First-principles data

C<sub>7</sub>H<sub>5</sub>CuN<sub>4</sub>S [No. 14] by r2SCAN+rVV10 → C–H nearest-neighbor distance 1.08 Å, d<sub>NN</sub>(N–N) 1.29 Å, C–N nearest-neighbor distance 1.34 Å, d<sub>NN</sub>(C–C) 1.39 Å, C–S nearest-neighbor distance 1.71 Å, Cu–N nearest-neighbor distance 1.96 Å
Tl3RhCl7 [Cm] by r2SCAN+rVV10 → Rh–Cl nearest-neighbor distance 2.33 Å, Tl–Cl nearest-neighbor distance 2.76 Å
La<sub>5</sub>Pd<sub>2</sub>As [No. 140] by r2SCAN meta-GGA → d<sub>NN</sub>(Pd–Pd) 3.09 Å, La–Pd nearest-neighbor distance 3.10 Å, La–As nearest-neighbor distance 3.33 Å
Na5Ti2Si2O9(PO4) [P-1] by r2SCAN meta-GGA → P–O nearest-neighbor distance 1.53 Å, Si–O nearest-neighbor distance 1.60 Å, Ti–O nearest-neighbor distance 1.83 Å, Na–O nearest-neighbor distance 2.21 Å
Cs<sub>2</sub>Li<sub>2</sub>PbBr<sub>6</sub> [No. 12] by r2SCAN+rVV10 → Li–Br nearest-neighbor distance 2.38 Å, Pb–Br nearest-neighbor distance 3.00 Å, Cs–Br nearest-neighbor distance 3.61 Å
KP<sub>4</sub>N<sub>7</sub> [No. 31] by r2SCAN meta-GGA → P–N nearest-neighbor distance 1.58 Å, K–N nearest-neighbor distance 2.84 Å
Ca<sub>2</sub>(HF)<sub>2</sub>(AsF<sub>6</sub>)(HF<sub>2</sub>)<sub>2</sub>F [No. 95] by r2SCAN meta-GGA → H–F nearest-neighbor distance 0.98 Å, As–F nearest-neighbor distance 1.73 Å, Ca–F nearest-neighbor distance 2.31 Å
V<sub>4</sub>MoRu<sub>3</sub> [No. 47] by r2SCAN meta-GGA → V–Ru nearest-neighbor distance 2.56 Å, V–Mo nearest-neighbor distance 2.58 Å
SrCa<sub>6</sub>Ag<sub>2</sub> [No. 12] by r2SCAN meta-GGA → Ca–Ag nearest-neighbor distance 3.12 Å, Sr–Ag nearest-neighbor distance 3.84 Å
Li<sub>3</sub>Mn(PO<sub>4</sub>)<sub>2</sub> [No. 15] by r2SCAN+U → P–O nearest-neighbor distance 1.53 Å, Mn–O nearest-neighbor distance 1.87 Å, Li–O nearest-neighbor distance 1.96 Å
Tl<sub>2</sub>PbUBr<sub>8</sub> [No. 2] by r2SCAN+U → U–Br nearest-neighbor distance 2.74 Å, Pb–Br nearest-neighbor distance 2.95 Å, Tl–Br nearest-neighbor distance 3.12 Å
Na3Tm3TeSe8 [R-3m] by r2SCAN+rVV10 → Te–Se nearest-neighbor distance 2.81 Å, Tm–Se nearest-neighbor distance 2.81 Å, Na–Se nearest-neighbor distance 2.98 Å
Ce4CmO10 [I4/mmm] by r2SCAN meta-GGA → Cm–O nearest-neighbor distance 2.34 Å, Ce–O nearest-neighbor distance 2.35 Å
AgIrS<sub>2</sub> [No. 166] by r2SCAN meta-GGA → Ir–S nearest-neighbor distance 2.37 Å, Ag–S nearest-neighbor distance 2.38 Å
La<sub>5</sub>Ru<sub>2</sub> [No. 15] by r2SCAN meta-GGA → La–Ru nearest-neighbor distance 2.55 Å
Pd<sub>2</sub>AgZn<sub>2</sub> [No. 127] by r2SCAN meta-GGA → Pd–Zn nearest-neighbor distance 2.53 Å, Ag–Zn nearest-neighbor distance 2.81 Å
Fe2Pd5Pt [Pbam] by r2SCAN meta-GGA → Fe–Pt nearest-neighbor distance 2.71 Å, Fe–Pd nearest-neighbor distance 2.72 Å, d<sub>NN</sub>(Pd–Pd) 2.73 Å
Zn<sub>2</sub>SnAs<sub>3</sub> [No. 9] by r2SCAN+rVV10 → Zn–As nearest-neighbor distance 2.43 Å, Sn–As nearest-neighbor distance 2.60 Å
Rb<sub>2</sub>Hg<sub>2</sub>CdSe<sub>4</sub> [No. 12] by r2SCAN+rVV10 → Hg–Se nearest-neighbor distance 2.62 Å, Cd–Se nearest-neighbor distance 2.80 Å, Rb–Se nearest-neighbor distance 3.47 Å
Li<sub>4</sub>Pa<sub>3</sub>Se<sub>8</sub> [No. 166] by r2SCAN+rVV10 → Li–Se nearest-neighbor distance 2.48 Å, d<sub>NN</sub>(Li–Li) 2.69 Å, Pa–Se nearest-neighbor distance 2.86 Å
Ru<sub>6</sub>Al<sub>5</sub>P [No. 71] by r2SCAN meta-GGA → Ru–P nearest-neighbor distance 2.47 Å, Ru–Al nearest-neighbor distance 2.53 Å
CaMoNiP<sub>2</sub> [No. 119] by r2SCAN meta-GGA → Mo–P nearest-neighbor distance 2.32 Å, Ni–P nearest-neighbor distance 2.32 Å, Ca–P nearest-neighbor distance 3.17 Å
Ba<sub>3</sub>Sr<sub>12</sub>In [No. 123] by r2SCAN meta-GGA → Sr–In nearest-neighbor distance 3.80 Å, d<sub>NN</sub>(Sr–Sr) 3.80 Å, Ba–Sr nearest-neighbor distance 4.15 Å
AgCuNp<sub>2</sub>O<sub>8</sub> [No. 2] by r2SCAN meta-GGA → Np–O nearest-neighbor distance 1.89 Å, Cu–O nearest-neighbor distance 1.95 Å, Ag–O nearest-neighbor distance 2.05 Å
Rb<sub>2</sub>LaDyS<sub>4</sub> [No. 10] by r2SCAN+rVV10 → Dy–S nearest-neighbor distance 2.77 Å, La–S nearest-neighbor distance 2.88 Å, Rb–S nearest-neighbor distance 3.29 Å
SrCaPd<sub>5</sub>Ge<sub>2</sub> [No. 123] by r2SCAN meta-GGA → Pd–Ge nearest-neighbor distance 2.44 Å, d<sub>NN</sub>(Pd–Pd) 3.03 Å, Sr–Pd nearest-neighbor distance 3.03 Å, Ca–Pd nearest-neighbor distance 3.24 Å
Sc2Ni2Cu [C2/c] by r2SCAN meta-GGA → d<sub>NN</sub>(Ni–Ni) 2.34 Å, Ni–Cu nearest-neighbor distance 2.43 Å, Sc–Ni nearest-neighbor distance 2.64 Å
Mg<sub>3</sub>Ag<sub>2</sub>Bi [No. 123] by r2SCAN meta-GGA → Mg–Ag nearest-neighbor distance 2.86 Å, Mg–Bi nearest-neighbor distance 3.35 Å
TlPbRhF6 [P-31c] by r2SCAN meta-GGA → Rh–F nearest-neighbor distance 1.99 Å, Pb–F nearest-neighbor distance 2.47 Å, Tl–F nearest-neighbor distance 2.75 Å
Mg<sub>8</sub>InSn<sub>4</sub> [No. 221] by r2SCAN meta-GGA → Mg–Sn nearest-neighbor distance 2.93 Å, Mg–In nearest-neighbor distance 3.04 Å
Sc2Pd5Ga [Pbam] by r2SCAN meta-GGA → Pd–Ga nearest-neighbor distance 2.60 Å, Sc–Pd nearest-neighbor distance 2.74 Å
Ba<sub>2</sub>ZnFe<sub>2</sub>F<sub>14</sub> [No. 7] by r2SCAN+U → Fe–F nearest-neighbor distance 1.75 Å, Zn–F nearest-neighbor distance 1.96 Å, d<sub>NN</sub>(F–F) 2.06 Å, Ba–F nearest-neighbor distance 2.62 Å